When tricarbonyl(trimethylenemethane)ruthenium adsorbed on a full inhibitor layer of (dimethylamino)trimethylsilane (bound by SiMe3(NMe2) → SiC5H14N* + ½ H2; 2.0 per nm²) on bare Co(0001) (1.47 nm² cell) is calculated with r2SCAN+rVV10 (remark: it binds more strongly between the inhibitors), the shortest carbon–hydrogen distance, from the molecule to an inhibitor is 2.57 angstrom, the precursor Ru height relative to the top of the undisturbed layer (highest heavy atom) is 0.4 angstrom and the sum of the Bader net atomic charges over the adsorbed molecule is -0.04 e.
We ran r2SCAN+rVV10 on tricarbonyl(trimethylenemethane)ruthenium adsorbed on a full inhibitor layer of acetylacetone (enol) (bound by Hacac + OH* → C5H7O2* + H2O; 2.8 per nm²) on Cu2O(100) with 5.6 bridging OH/nm² (model of native copper oxide) (surface cell area 1.43 nm²) and found that its shortest carbon–hydrogen distance, from the molecule to an inhibitor is 2.62 angstrom, its precursor Ru height relative to the top of the undisturbed layer (highest heavy atom) is 2.8 angstrom and its sum of the Bader net atomic charges over the adsorbed molecule is -0.01 e.
When (2,4-dimethylpentadienyl)(ethylcyclopentadienyl)ruthenium adsorbed on a full inhibitor layer of (dimethylamino)trimethylsilane (bound by SiMe3(NMe2) + H* → SiC3H9* + C2H7N; 2.8 per nm²) on a-SiO2 with an OH site density of 4.1 sites/nm² (surface cell area 1.45 nm²) is calculated with r2SCAN+rVV10 (remark: one patch of a glass that a learned potential made; the slab has a lower form), the shortest carbon–hydrogen distance, from the molecule to an inhibitor is 2.58 angstrom, the precursor Ru height relative to the top of the undisturbed layer (highest heavy atom) is 1.8 angstrom and the sum of the Bader net atomic charges over the adsorbed molecule is 0.01 e.
We ran r2SCAN+rVV10 on tricarbonyl(trimethylenemethane)ruthenium adsorbed on a full inhibitor layer of acetic acid (bound by AcOH → C2H3O2* + ½ H2; 7.4 per nm²) on clean tungsten (110) surface (surface cell area 1.48 nm²) and found that its shortest carbon–hydrogen distance, from the molecule to an inhibitor is 2.84 angstrom, its precursor Ru height relative to the top of the undisturbed layer (highest heavy atom) is 4.0 angstrom and its sum of the Bader net atomic charges over the adsorbed molecule is -0.01 e.
We ran r2SCAN+rVV10 on tricarbonyl(2,3-dimethylbutadiene)ruthenium adsorbed on a full inhibitor layer of acetic acid (bound by AcOH → C2H3O2* + ½ H2; 7.6 per nm²), less one molecule per cell, on clean ruthenium (0001) surface (surface cell area 1.57 nm²) and found that its shortest carbon–hydrogen distance, from the molecule to an inhibitor is 2.50 angstrom, its precursor Ru height relative to the top of the undisturbed layer (highest heavy atom) is 2.6 angstrom and its sum of the Bader net atomic charges over the adsorbed molecule is -0.01 e.
We ran r2SCAN+rVV10 on tricarbonyl(trimethylenemethane)ruthenium adsorbed on a full inhibitor layer of bis(dimethylamino)dimethylsilane (bound by SiMe2(NMe2)2 + H* → SiC4H12N* + C2H7N; 3.1 per nm²), less one molecule per cell, on a-Ta2O5 with an OH site density of 4.7 sites/nm² (surface cell area 1.27 nm²) (remark: one patch of a glass that a learned potential made; the slab has a lower form) and found that its shortest carbon–hydrogen distance, from the molecule to an inhibitor is 2.59 angstrom, its precursor Ru height relative to the top of the undisturbed layer (highest heavy atom) is -0.5 angstrom and its sum of the Bader net atomic charges over the adsorbed molecule is -0.02 e.
We ran r2SCAN+rVV10 on tricarbonyl(cycloheptatriene)molybdenum adsorbed on a full inhibitor layer of ethanol (bound by EtOH → C2H5O* + ½ H2; 5.9 per nm²) on clean molybdenum (110) surface (surface cell area 1.54 nm²) (remark: it binds more strongly between the inhibitors) and found that its shortest carbon–hydrogen distance, from the molecule to an inhibitor is 2.63 angstrom, its precursor Mo height relative to the top of the undisturbed layer (highest heavy atom) is 3.4 angstrom and its sum of the Bader net atomic charges over the adsorbed molecule is -0.22 e.
When bis(ethylcyclopentadienyl)ruthenium adsorbed on a full inhibitor layer of butyltrihydroxysilane (bound by Si(nBu)(OH)3 → SiC4H11O3* + ½ H2; 5.6 per nm²) on clean (100) surface of TiN (surface cell area 1.78 nm²) is calculated with r2SCAN+rVV10 (remark: its electronic state is in doubt), the shortest carbon–hydrogen distance, from the molecule to an inhibitor is 2.74 angstrom, the precursor Ru height relative to the top of the undisturbed layer (highest heavy atom) is 3.6 angstrom and the sum of the Bader net atomic charges over the adsorbed molecule is 0.01 e.